First-principles data

[r2SCAN meta-GGA] calcium diazenide [I4/mmm, No. 139]: 11 component of the elastic stiffness tensor in Voigt notation = 139 GPa, 12 component of the elastic stiffness tensor in Voigt notation = 50.7 GPa, 13 component of the elastic stiffness tensor in Voigt notation = 25.9 GPa, 33 component of the elastic stiffness tensor in Voigt notation = 339 GPa, 44 component of the elastic stiffness tensor in Voigt notation = 7.7 GPa, 66 component of the elastic stiffness tensor in Voigt notation = 63.6 GPa
[r2SCAN meta-GGA] Sc7Ru2Te2 [Imm2, No. 44]: 44 component of the elastic stiffness tensor in Voigt notation = 39.8 GPa, 55 component of the elastic stiffness tensor in Voigt notation = 45.2 GPa, 66 component of the elastic stiffness tensor in Voigt notation = 45.8 GPa
[r2SCAN meta-GGA] Sc2MgZr2 [P-3m1, No. 164]: 11 component of the elastic stiffness tensor in Voigt notation = 115 GPa, 12 component of the elastic stiffness tensor in Voigt notation = 44.2 GPa, 13 component of the elastic stiffness tensor in Voigt notation = 30.7 GPa, 33 component of the elastic stiffness tensor in Voigt notation = 137 GPa, 44 component of the elastic stiffness tensor in Voigt notation = 31.5 GPa, 14 component of the elastic stiffness tensor in Voigt notation = -10.9 GPa
[r2SCAN+rVV10] Sn3SbSe6 [P21/m, No. 11]: 44 component of the elastic stiffness tensor in Voigt notation = 16.1 GPa, 55 component of the elastic stiffness tensor in Voigt notation = 18.3 GPa, 66 component of the elastic stiffness tensor in Voigt notation = 23.6 GPa, 15 component of the elastic stiffness tensor in Voigt notation = 2.7 GPa, 25 component of the elastic stiffness tensor in Voigt notation = 4.1 GPa, 35 component of the elastic stiffness tensor in Voigt notation = 0.1 GPa
[r2SCAN meta-GGA] B33 HfNi [Cmcm]: 44 component of the elastic stiffness tensor in Voigt notation = 96.0 GPa, 55 component of the elastic stiffness tensor in Voigt notation = 88.0 GPa, 66 component of the elastic stiffness tensor in Voigt notation = 2.8 GPa
[r2SCAN+U] CaFeV(P2O7)2 [P1, No. 1]: 24 component of the elastic stiffness tensor in Voigt notation = 6.8 GPa, 25 component of the elastic stiffness tensor in Voigt notation = -4.3 GPa, 26 component of the elastic stiffness tensor in Voigt notation = 5.1 GPa, 34 component of the elastic stiffness tensor in Voigt notation = -1.9 GPa, 35 component of the elastic stiffness tensor in Voigt notation = 2.3 GPa, 36 component of the elastic stiffness tensor in Voigt notation = 9.8 GPa
[r2SCAN+rVV10] Hg3Se2S [Cc, No. 9]: 46 component of the elastic stiffness tensor in Voigt notation = -6.4 GPa
[r2SCAN meta-GGA] Hf2V2C3 [C2/m, No. 12]: 44 component of the elastic stiffness tensor in Voigt notation = 157 GPa, 55 component of the elastic stiffness tensor in Voigt notation = 132 GPa, 66 component of the elastic stiffness tensor in Voigt notation = 193 GPa, 15 component of the elastic stiffness tensor in Voigt notation = 40.4 GPa, 25 component of the elastic stiffness tensor in Voigt notation = -20.8 GPa, 35 component of the elastic stiffness tensor in Voigt notation = 19.0 GPa
[r2SCAN+rVV10] Ga2CrS4 [P-1, No. 2]: 11 component of the elastic stiffness tensor in Voigt notation = 121 GPa, 12 component of the elastic stiffness tensor in Voigt notation = 32.4 GPa, 13 component of the elastic stiffness tensor in Voigt notation = 15.7 GPa, 22 component of the elastic stiffness tensor in Voigt notation = 103 GPa, 23 component of the elastic stiffness tensor in Voigt notation = 15.4 GPa, 33 component of the elastic stiffness tensor in Voigt notation = 53.6 GPa
[r2SCAN meta-GGA] Ag2Ru2O7 [C2/m, No. 12]: 46 component of the elastic stiffness tensor in Voigt notation = 3.4 GPa
[r2SCAN meta-GGA] Sr2N2F [C2/c]: 11 component of the elastic stiffness tensor in Voigt notation = 78.0 GPa, 12 component of the elastic stiffness tensor in Voigt notation = 35.7 GPa, 13 component of the elastic stiffness tensor in Voigt notation = 41.6 GPa, 22 component of the elastic stiffness tensor in Voigt notation = 81.8 GPa, 23 component of the elastic stiffness tensor in Voigt notation = 40.0 GPa, 33 component of the elastic stiffness tensor in Voigt notation = 126 GPa
[r2SCAN+rVV10] BiSb3Te6 [R-3m, No. 166]: 11 component of the elastic stiffness tensor in Voigt notation = 74.9 GPa, 12 component of the elastic stiffness tensor in Voigt notation = 19.2 GPa, 13 component of the elastic stiffness tensor in Voigt notation = 18.5 GPa, 33 component of the elastic stiffness tensor in Voigt notation = 33.0 GPa, 44 component of the elastic stiffness tensor in Voigt notation = 20.5 GPa, 14 component of the elastic stiffness tensor in Voigt notation = 10.6 GPa
[r2SCAN+rVV10] Sn4AsTe3 [P4/mmm]: 11 component of the elastic stiffness tensor in Voigt notation = 85.3 GPa, 12 component of the elastic stiffness tensor in Voigt notation = 61.3 GPa, 13 component of the elastic stiffness tensor in Voigt notation = 14.8 GPa, 33 component of the elastic stiffness tensor in Voigt notation = 107 GPa, 44 component of the elastic stiffness tensor in Voigt notation = 12.8 GPa, 66 component of the elastic stiffness tensor in Voigt notation = 49.8 GPa
[r2SCAN meta-GGA] RhPt2 [P-3m1, No. 164]: 11 component of the elastic stiffness tensor in Voigt notation = 390 GPa, 12 component of the elastic stiffness tensor in Voigt notation = 195 GPa, 13 component of the elastic stiffness tensor in Voigt notation = 162 GPa, 33 component of the elastic stiffness tensor in Voigt notation = 401 GPa, 44 component of the elastic stiffness tensor in Voigt notation = 84.7 GPa, 14 component of the elastic stiffness tensor in Voigt notation = -24.7 GPa
[r2SCAN meta-GGA] marcasite-type osmium diantimonide: 44 component of the elastic stiffness tensor in Voigt notation = 64.6 GPa, 55 component of the elastic stiffness tensor in Voigt notation = 114 GPa, 66 component of the elastic stiffness tensor in Voigt notation = 138 GPa
[r2SCAN meta-GGA] Sr2CaSbO6 [P21/c]: 44 component of the elastic stiffness tensor in Voigt notation = 56.0 GPa, 55 component of the elastic stiffness tensor in Voigt notation = 49.1 GPa, 66 component of the elastic stiffness tensor in Voigt notation = 60.3 GPa, 15 component of the elastic stiffness tensor in Voigt notation = -1.6 GPa, 25 component of the elastic stiffness tensor in Voigt notation = 10.4 GPa, 35 component of the elastic stiffness tensor in Voigt notation = -12.5 GPa
[r2SCAN meta-GGA] Ba4Ga6O12S [I-43m, No. 217]: 11 component of the elastic stiffness tensor in Voigt notation = 102 GPa, 12 component of the elastic stiffness tensor in Voigt notation = 65.7 GPa, 44 component of the elastic stiffness tensor in Voigt notation = 33.1 GPa
[r2SCAN meta-GGA] TiNb5Pt2 [P-4m2, No. 115]: 11 component of the elastic stiffness tensor in Voigt notation = 393 GPa, 12 component of the elastic stiffness tensor in Voigt notation = 129 GPa, 13 component of the elastic stiffness tensor in Voigt notation = 117 GPa, 33 component of the elastic stiffness tensor in Voigt notation = 387 GPa, 44 component of the elastic stiffness tensor in Voigt notation = 71.7 GPa, 66 component of the elastic stiffness tensor in Voigt notation = 75.3 GPa
[r2SCAN+U] CaLaMnTiO6 [Pc, No. 7]: 11 component of the elastic stiffness tensor in Voigt notation = 296 GPa, 12 component of the elastic stiffness tensor in Voigt notation = 133 GPa, 13 component of the elastic stiffness tensor in Voigt notation = 117 GPa, 22 component of the elastic stiffness tensor in Voigt notation = 256 GPa, 23 component of the elastic stiffness tensor in Voigt notation = 96.0 GPa, 33 component of the elastic stiffness tensor in Voigt notation = 340 GPa
[r2SCAN meta-GGA] Sr3Mg3Zn8 [Immm, No. 71]: 11 component of the elastic stiffness tensor in Voigt notation = 95.5 GPa, 12 component of the elastic stiffness tensor in Voigt notation = 40.1 GPa, 13 component of the elastic stiffness tensor in Voigt notation = 13.1 GPa, 22 component of the elastic stiffness tensor in Voigt notation = 62.2 GPa, 23 component of the elastic stiffness tensor in Voigt notation = 27.5 GPa, 33 component of the elastic stiffness tensor in Voigt notation = 90.9 GPa
[r2SCAN meta-GGA] Ba3SrMg2Si4O14 [Cm, No. 8]: 11 component of the elastic stiffness tensor in Voigt notation = 164 GPa, 12 component of the elastic stiffness tensor in Voigt notation = 56.4 GPa, 13 component of the elastic stiffness tensor in Voigt notation = 61.8 GPa, 22 component of the elastic stiffness tensor in Voigt notation = 161 GPa, 23 component of the elastic stiffness tensor in Voigt notation = 61.6 GPa, 33 component of the elastic stiffness tensor in Voigt notation = 137 GPa
[r2SCAN meta-GGA] CuAuSn2 [P-3m1, No. 164]: 11 component of the elastic stiffness tensor in Voigt notation = 122 GPa, 12 component of the elastic stiffness tensor in Voigt notation = 78.5 GPa, 13 component of the elastic stiffness tensor in Voigt notation = 58.5 GPa, 33 component of the elastic stiffness tensor in Voigt notation = 170 GPa, 44 component of the elastic stiffness tensor in Voigt notation = 43.4 GPa, 14 component of the elastic stiffness tensor in Voigt notation = 7.1 GPa
[r2SCAN meta-GGA] NbPd5Al [P4/mmm]: 11 component of the elastic stiffness tensor in Voigt notation = 259 GPa, 12 component of the elastic stiffness tensor in Voigt notation = 141 GPa, 13 component of the elastic stiffness tensor in Voigt notation = 138 GPa, 33 component of the elastic stiffness tensor in Voigt notation = 247 GPa, 44 component of the elastic stiffness tensor in Voigt notation = 87.1 GPa, 66 component of the elastic stiffness tensor in Voigt notation = 86.3 GPa
[r2SCAN meta-GGA] FePd6In [P4/mmm]: 11 component of the elastic stiffness tensor in Voigt notation = 211 GPa, 12 component of the elastic stiffness tensor in Voigt notation = 152 GPa, 13 component of the elastic stiffness tensor in Voigt notation = 152 GPa, 33 component of the elastic stiffness tensor in Voigt notation = 208 GPa, 44 component of the elastic stiffness tensor in Voigt notation = 76.9 GPa, 66 component of the elastic stiffness tensor in Voigt notation = 76.3 GPa